Simulation summary

Compound, Symmetry, Method, Remark, Result
Ba₅Re₃O₁₅Br, P6₃cm, DFT (r2SCAN), -, absolute value of eQV_zz/h at the bromine nucleus 2.90 MHz; highest zero-field quadrupole resonance frequency of the Br nuclei 1.45 MHz
Sc₂Pd₃Cu₄, C2/m, DFT (r2SCAN), -, interband contribution to ε2 at 0.5 eV 51; interband contribution to ε2 at 0.75 eV 41; interband contribution to ε2 at 1 eV 29; interband contribution to ε2 at 1.25 eV 20; interband contribution to ε2 at 1.5 eV 15; interband contribution to ε2 at 2 eV 17
PtAuBi6, R-3, r2SCAN+rVV10, -, reflectance at 450 nm 69 %; reflectance at 550 nm 70 %; reflectance at 633 nm 74 %; reflectance at 650 nm 75 %
Zr₃PdAu₂Al₃, P-62m, DFT (r2SCAN), -, real dielectric function ε1(633 nm) 3.3; dielectric loss factor ε″ at 633 nm wavelength 21
cadmium orthoborate, Pnnm, DFT (r2SCAN), -, average Bader volume per Cd atom 14.8 Å^3; average Bader volume per B atom 1.5 Å^3; average Bader volume per O atom 13.7 Å^3
Ba2In6Sn3, P-62m, DFT (r2SCAN), -, density of states at the Fermi energy 0.47 per eV per atom
CrMn₂Ni₉, P4/mmm, DFT (r2SCAN), -, unscreened free-carrier plasma energy ħω_p 3.84 eV; minimum unscreened plasma energy over polarizations 3.44 eV; lowest-energy plasmon 7.84 eV; absorptance averaged over the solar spectrum in the opaque limit 36 %; visible light transmittance of a 10 nm film 12 %; width of the energy range where the principal components of Re ε differ in sign 0.00 eV
Ta(NH3)3F5, P21/c, r2SCAN+rVV10, -, average Bader volume per Ta atom 8.5 Å^3; average Bader volume per N atom 13.4 Å^3; average Bader volume per H atom 3.0 Å^3; average Bader volume per F atom 14.0 Å^3
M′-type samarium tantalate, -, DFT (r2SCAN), -, energy spacing of the two uppermost valence bands 0.12 eV
FrTlAs, P-1, r2SCAN+rVV10, -, calculated energy band gap 0.00 eV
VP2O7, P21, r2SCAN+U shifted to the HSE06 gap, -, n(0) 1.82; electronic dielectric constant 3.30; real refractive index (589 nm) 1.88; optical birefringence (λ → ∞) 0.116; Δn at 589 nm 0.138; Abbe number 15
SrEuZnN2, I4mm, hybrid DFT (HSE06), -, calculated energy band gap 0.30 eV
Ti4CON2, P2/m, DFT (r2SCAN), -, mean atoms-in-molecules (AIM) charge on Ti 1.79 e; mean atoms-in-molecules (AIM) charge on C -1.99 e; mean atoms-in-molecules (AIM) charge on O -1.45 e; mean atoms-in-molecules (AIM) charge on N -1.85 e
Sc₆SiTe₃S₂, C2/m, DFT (r2SCAN), -, total DOS at the Fermi energy calculated with SOC 0.47 per eV per atom
Rb₂SmTmS₄, P2/m, hybrid DFT (HSE06), 4f levels left out, calculated energy band gap 3.15 eV
Ti₄OTe₉I₄, C2/c, r2SCAN+rVV10, -, calculated lowest direct bandgap including spin-orbit interaction 0.59 eV